[RPBE] Si substituting for Ni at the coincidence interface of Si-terminated NiSi2(111) with O-terminated α-quartz SiO2(0001), one antisite atom per 0.88 nm², matched at 7:4 surface cells, rotated by 19.1°, SiO2 strained by 2.4% and 2.4% (remark: not checked against measurements; an idealized interface, with no sites tried inside the SiO2; the partner has distorted): segregation energy from a substitutional site in bulk NiSi2 (negative if bound) (most stable site) = -0.74 eV
[DFT-r2SCAN] Mo substituting for Ni at the Σ5 (310)[001] symmetric tilt grain boundary in fluorite NiSi2, substituting for Ni 1.9 Å from the boundary plane, one solute atom per 0.92 nm² (remark: not checked against measurements): segregation energy from a substitutional site in bulk NiSi2 (negative if bound) = 0.31 eV
[DFT-r2SCAN] P substituting for Ni at the metastable form of the coincidence interface of Si-terminated NiSi2(111) with N-terminated TiN(111), one solute atom per 0.88 nm², matched at 7:12 surface cells, rotated by 10.9°, TiN strained by -2.8% and -2.8% (remark: not checked against measurements; an idealized interface, with no sites tried inside the TiN; the clean interface may be only metastable): segregation energy from a substitutional site in bulk NiSi2 (negative if bound) (most stable site) = -2.85 eV